First-principles data

[HSE03] BiGeSbTe4 (R-3m): calculated band-gap energy = 0.64 eV [lab value: band gap 0.2 eV (trigonal)]